According to HSE06-D3(BJ)//r2SCAN+rVV10 with a ωB97M-V cluster correction, the reaction Zn-O-H* + InMe3 → Zn-O-InMe2* + CH4 (next cycle's ligand exchange; following O-H* + ZnMe2 → O-ZnMe* + CH4 and then O-ZnMe* + H2O → O-Zn(OH)* + CH4; the grafted Zn is bonded to one O and one OH of the surface) on low-cristobalite SiO₂(101) carrying 4.9 single (Q³) SiOH groups per 100 Å² (periodic cell with a 1.63 nm² cross section) (remark: r2SCAN+rVV10 missed its lab check on barriers; a lower path may exist) has a relative energy of the TS (separated reactants = 0) of 0.06 eV.
At the r2SCAN+rVV10 level, the reaction Nb-O + NH3 → Nb-NH2 + H-O of one molecule with one Nb-O bond in Nb₂O₅ in the amorphous state (lowest identified by screening such bonds) (remark: barely checked against measurements; a learned potential made the glass; probably about 0.2 eV too low, to judge by coupled cluster on molecules; the search is unsure in glasses with a metal) shows a TS energy (relative to the isolated molecule and bare glass) of -0.27 eV.
According to r2SCAN+rVV10, the etch step (*Ge)2(*GeH)GeCl + Cl(g) → (*Ge)2GeCl2 + *GeH• (Cl• breaking the Ge-Ge dimer bond) on Ge(100)-(2×1), with one H on each dimer atom (1.28 nm² cell) (remark: this method missed its lab check on barriers; a barrierless path may exist; a lower path may exist; its electronic state is in doubt; semilocal DFT tends to lower or remove radicals' barriers; the etchant has already bound at the start; the saddle may be that of another motion; without the halogen atom's spin-orbit coupling) has a transition-state energy vs. reactants at infinite separation of -1.46 eV.